Simulation summary

| compound | space group | theory | ΔE_f [eV atom⁻¹] |
|---|---|---|---|
| Y1 Zn4 Zr3 | R-3m | r2SCAN meta-GGA | -0.29 |
| Co1 Ga1 La2 | P21/m | r2SCAN meta-GGA | -0.25 |
| Ag1 Cu1 Ga2 Se4 | I-4 | r2SCAN meta-GGA | -0.55 |
| La2 Pu1 Rb3 Se6 | C2/m | r2SCAN+rVV10 | -2.00 |
| Cu7 Pd5 | C2/m | r2SCAN meta-GGA | -0.10 |
| Ba2 Ce1 O6 Sc1 | I4/m | r2SCAN meta-GGA | -3.22 |
| Cl2 H8 N2 O2 Pt1 | P21/m | r2SCAN+rVV10 | -0.71 |
| La1 Mo4 O16 Rb5 | P2/m | r2SCAN meta-GGA | -2.44 |
| Ga1 I3 Li1 | P21/m | r2SCAN+rVV10 | -0.88 |
| Er1 O2 S3 U2 | I4/mmm | r2SCAN meta-GGA | -2.78 |
| Al5 Co1 | Pmma | r2SCAN meta-GGA | -0.18 |
| YPt4CuAl2 | R-3m | r2SCAN meta-GGA | -0.95 |
| B1 Ir2 Zn2 | P4/mbm | r2SCAN meta-GGA | -0.31 |
| Ga2 Mg1 Pd2 Y1 | P-3m1 | r2SCAN meta-GGA | -0.77 |
| Ag1 Al2 Sc6 | P42/mnm | r2SCAN meta-GGA | -0.24 |
| Au1 Ga1 In1 Zr1 | Pmmm | r2SCAN meta-GGA | -0.49 |